Calculated properties

Within rVV10, Te2O2SeS [Pm] (remark: doubtful: the cell and its end members may not have kept one structure) is found to have an alloy formation enthalpy from the P21/m parent compounds TeOSe and TeOS of 2.282 meV atom⁻¹.